Q: What does DFT-HSE06 give for a substitutional fluorine impurity at the oxygen site adjacent to a substitutional silicon impurity at the hafnium site in monoclinic hafnium(IV) oxide (charge 0, spin 1/2, on the O site with 3 Hf at a mean 2.08 Å, about C1 symmetry, nucleus: O with 1 Si at 1.72 Å and 2 Hf at 2.12 to 2.13 Å, 1.72 Å from the atom with the most spin)?
A: The smallest-magnitude principal value of the ¹⁷O hyperfine tensor is -26.2 MHz, the ¹⁷O A-tensor eigenvalue of intermediate magnitude is -26.5 MHz, the ¹⁷O A-tensor eigenvalue of largest magnitude is -50.8 MHz and the core spin-polarisation contribution to A_iso(¹⁷O) is 6.01 MHz.